Simulation summary

| Formula | Symmetry | System | Method | Remark | Result |
|---|---|---|---|---|---|
| cubic Ta | Im-3m | freestanding 0.47-nm-thick (110)-oriented thin film, 2 atomic layers | PBEsol + non-self-consistent spin-orbit coupling on rescaled r2SCAN geometries | - | Fermi-level DOS per atom 1.51 states/(eV atom) |
| orthorhombic ZrSi2 | Cmcm | random substitution of silicon by zirconium, 2.9 per 100 lattice sites, or 4% of the Si sites | GGA-PBEsol | many defects may have changed form on relaxing | Fermi-level DOS per atom 0.28 states/(eV atom) |
| cubic PtAl | P2_13 | random substitution of platinum by aluminum, 6.2 per 100 lattice sites, or 12% of the Pt sites | GGA-PBEsol | - | Fermi-level DOS per atom 0.25 states/(eV atom) |
| CoSi2 | Fm-3m | randomly placed Si vacancies, 12.1 per 100 lattice sites, or 18% of the Si sites | LDA on PBEsol geometries | the lattice partly rebuilt itself on relaxing; a cell changed shape, which a film might not allow; not fully relaxed | Fermi-level DOS per atom 0.38 states/(eV atom) |
| cubic CoAl | Pm-3m | freestanding 1.2-nm-thick (110)-oriented thin film, 6 atomic layers, with 8.9 Cl atoms/nm² adsorbed in an ordered layer on the top face | r2SCAN on rescaled PBEsol geometries | - | density of states at the Fermi energy per conductor atom 0.440 states/(eV atom) |
| cubic RhAl | Pm-3m | freestanding 1.05-nm-thick (110)-oriented thin film, 5 atomic layers, with 8 N atoms/nm² adsorbed in an ordered layer on the top face | RPBE on rescaled r2SCAN geometries | functionals differ widely on its moments | density of states at the Fermi energy per conductor atom 0.417 states/(eV atom) |
| cubic Pt | Fm-3m | freestanding 0.78-nm-thick (100)-oriented thin film, 4 atomic layers | PBEsol + non-self-consistent spin-orbit coupling | - | Fermi-level DOS per atom 1.77 states/(eV atom) |
| cubic CoSi | P2_13 | freestanding 1.1-nm-thick (100)-oriented thin film, 20 atomic layers, both faces Co/Si-terminated and cut 1.32 Å above the next Co/Si layer | RPBE on rescaled r2SCAN geometries | functionals differ widely on its moments | Fermi-level DOS per atom 0.685 states/(eV atom) |
| Ir | Fm-3m | free-standing 1.16 nm thick (100) film, 6 atomic layers, with 6.7 H atoms/nm² adsorbed in an ordered layer on the top face | r²SCAN | - | density of states at the Fermi energy per conductor atom 0.942 states/(eV atom) |
| amorphous phase of Mo72N18O10 | - | melt-quenched | LDA on PBEsol geometries | a learned potential made the glass | DOS(E_F) 0.63 states/(eV atom) |
| cubic Al3Sc | Pm-3m | anti-site disordering, long-range order parameter 0.49, where 1 is ordered and 0 random | r2SCAN on PBEsol geometries | - | Fermi-level DOS per atom 0.51 states/(eV atom); total energy per atom referenced to the perfect lattice 0.235 eV atom⁻¹ |
| cubic PdAl | P2_13 | vacancies created by randomly removing Pd atoms, 6.2 per 100 lattice sites, or 12% of the Pd sites | GGA-PBEsol | - | Fermi-level DOS per atom 0.29 states/(eV atom) |
| tetragonal CuAl2 | I4/mcm | isolated [001] nanowire with a diameter of 0.96 nm, made, 24 atoms per repeat, as Al16Cu8 | PBEsol on rescaled r2SCAN geometries | partly reconstructed from the ideal cut | Fermi-level DOS per atom 0.307 states/(eV atom) |
| cubic Mo | Im-3m | random substitution of molybdenum by aluminum, 6.0 per 100 lattice sites | r2SCAN on PBEsol geometries | - | Fermi-level DOS per atom 0.51 states/(eV atom) |
| trigonal Ta2N | P-3m1 | random substitution of tantalum by titanium, 12.1 per 100 lattice sites, or 18% of the Ta sites | LDA on PBEsol geometries | - | Fermi-level DOS per atom 0.42 states/(eV atom) |
| Ru | P63/mmc | free-standing 1.22 nm thick (11-20) film, 9 atomic layers | PBEsol on rescaled r2SCAN geometries | functionals differ widely on its moments | Fermi-level DOS per atom 1.12 states/(eV atom) |
| HfSi2 | Cmcm | randomly placed Si vacancies, 5.9 per 100 lattice sites, or 9% of the Si sites | GGA-PBEsol | - | Fermi-level DOS per atom 0.30 states/(eV atom) |
| NiAl | Pm-3m | free-standing 0.74 nm thick (111) film, 9 atomic layers, both faces Al-terminated | PBEsol on rescaled r2SCAN geometries | - | Fermi-level DOS per atom 0.600 states/(eV atom) |
| Mo3Al | Pm-3n | randomly placed Al vacancies, 6.2 per 100 lattice sites, or 25% of the Al sites | LDA on PBEsol geometries | - | Fermi-level DOS per atom 0.58 states/(eV atom) |
| WC | P-6m2 | randomly placed Cl atoms on C sites, 11.8 per 100 lattice sites, or 24% of the C sites | r2SCAN on PBEsol geometries | - | Fermi-level DOS per atom 0.37 states/(eV atom) |
| tetragonal Mo2N | I4_1/amd | freestanding 0.64-nm-thick (100)-oriented thin film, 3 atomic layers | PBEsol + non-self-consistent spin-orbit coupling on rescaled r2SCAN geometries | - | Fermi-level DOS per atom 0.857 states/(eV atom) |
| cubic Rh | Fm-3m | freestanding 0.67-nm-thick (110)-oriented thin film, 5 atomic layers, with 9.8 H atoms/nm² adsorbed in an ordered layer on the top face | r²SCAN | magnetic here, unlike the bulk, perhaps spuriously; functionals differ widely on its moments | density of states at the Fermi energy per conductor atom 1.31 states/(eV atom) |
| Al | Fm-3m | free-standing 1.38 nm thick (111) film, 6 atomic layers | RPBE on rescaled r2SCAN geometries | - | Fermi-level DOS per atom 0.450 states/(eV atom) |
| cubic TiN | Fm-3m | freestanding 1.83-nm-thick (111)-oriented thin film, 15 atomic layers, both faces Ti-terminated | PBEsol on rescaled r2SCAN geometries | - | Fermi-level DOS per atom 0.417 states/(eV atom) |